We ran r2SCAN+rVV10 on the (10-10) face of La6GaSi2 (P-62m) and found that its vacuum work function is 2.68 eV.